DFT results

Q: What does r2SCAN give for Ba3HfSn2O9 [P-3m1] (at 600 K)?
A: The intragrain lattice thermal conductivity along a for a grain size of 100 nm is 3.0 W m⁻¹ K⁻¹, the κ$_L$ ∥ b (within one 100 nm grain) is 3.0 W m⁻¹ K⁻¹ and the intragrain lattice thermal conductivity along c for a grain size of 100 nm is 2.9 W m⁻¹ K⁻¹.

Q: What does r2SCAN give for orthorhombic Ba$_3$MgSi$_2$ [Ibam, no. 72] (temp. 600 K)?
A: The intragrain lattice thermal conductivity along a for a grain size of 100 nm is 0.58 W m⁻¹ K⁻¹, the κ$_L$ ∥ b (within one 100 nm grain) is 0.57 W m⁻¹ K⁻¹ and the intragrain lattice thermal conductivity along c for a grain size of 100 nm is 0.76 W m⁻¹ K⁻¹.